Simulation summary

When SnNb2Ta in Ama2 is calculated with r2SCAN meta-GGA, the EFG tensor eigenvalue V_zz for Ta is -3.79 ×10²¹ V/m², the electric field gradient asymmetry η at the tantalum nucleus is 0.83, the magnitude of e²qQ/h at the Ta site is 291 MHz, the frequency of the uppermost Ta NQR line is 57.7 MHz, the EFG tensor eigenvalue V_zz for Sn is -1.50 ×10²¹ V/m² and the electric field gradient asymmetry η at the tin nucleus is 0.20. When InPt4PdGe in P4/mmm is calculated with r2SCAN meta-GGA, the EFG tensor eigenvalue V_zz for Pd is -5.05 ×10²¹ V/m², the electric field gradient asymmetry η at the palladium nucleus is 0.00, the magnitude of e²qQ/h at the Pd site is 80.6 MHz, the frequency of the uppermost Pd NQR line is 24.2 MHz, the EFG tensor eigenvalue V_zz for In is -1.90 ×10²¹ V/m² and the electric field gradient asymmetry η at the indium nucleus is 0.00. When ScMg3Ag in Pnma is calculated with r2SCAN meta-GGA, the EFG tensor eigenvalue V_zz for Sc is 2.08 ×10²¹ V/m², the electric field gradient asymmetry η at the scandium nucleus is 0.98, the magnitude of e²qQ/h at the Sc site is 11.1 MHz, the frequency of the uppermost Sc NQR line is 2.13 MHz, the EFG tensor eigenvalue V_zz for Ag is 5.02 ×10²¹ V/m² and the electric field gradient asymmetry η at the silver nucleus is 0.50. We ran r2SCAN meta-GGA on PuY2Li3S6 in C2/m and found that its EFG tensor eigenvalue V_zz for Y is 1.16 ×10²¹ V/m² and its electric field gradient asymmetry η at the yttrium nucleus is 0.07.